formula  symmetry  system  method  remark  result  experimental value
CsRbBr2F2  I4mm  at 2 GPa  B3LYP+SOC  -  calculated band gap 3.85 eV  -
Al4C2SSe  I-4  -  TM  -  electron effective mass 0.31 m_0  -
Sr2Ni2OSe2F2  I4/mmm  at 12 GPa  r2SCAN  -  calculated band gap 0.00 eV  -
ZnIn2Se4  I-4  -  r2SCANh  -  calculated band gap 2.02 eV  band gap 1.82 eV (defect chalcopyrite, photoelectric)
Mn2AlPb  I4mm  -  PET-OMat-S (machine-learned potential)  -  C44 28.95 GPa; Hill-averaged Poisson ratio 0.137; aggregate compressional wave velocity VP 3.643 km/s; transverse sound velocity vt of the polycrystalline aggregate 2.363 km/s; Debye temperature from elastic constants 298.7 K  -
BaSrHgP2  Cmc2_1  -  PBEsol  -  cell volume per atom 27.4 A^3/atom  -
Sr3ZnO4  Cmmm  -  TPSS  doubtful: it includes the strain energy of another functional's geometry  formation energy from the elements -2.29 eV atom⁻¹  -
AgNi2VS4  P-42m  -  HSE06  -  net magnetic moment μ 0.25 μB per atom  -
Rb2ZrI6  Fm-3m  -  PBEsol  -  Hill-averaged Poisson ratio 0.292; aggregate compressional wave velocity VP 2.059 km/s; transverse sound velocity vt of the polycrystalline aggregate 1.117 km/s; Debye temperature from elastic constants 107.1 K  -
TiNbMoSi6  P2  -  PBEsol  -  cell volume per atom 13.8 A^3/atom  -
TiVGe  I4/mmm  -  WC  -  calculated band gap 0.00 eV  -
BaTa2O6  Pbam  -  HISS  -  transverse sound velocity vt of the polycrystalline aggregate 3.091 km/s; Debye temperature from elastic constants 428.2 K  -